{"compound": "SnSSe", "space_group": "Cm", "method": "PET-MAD-S 1.6+D3(BJ) (machine-learned potential)", "volume [Å³/atom]": 24.5}